compound	symmetry	method	E_f [eV/atom]
Ag7PdF4	P3m1, no. 156	r2SCAN	-0.8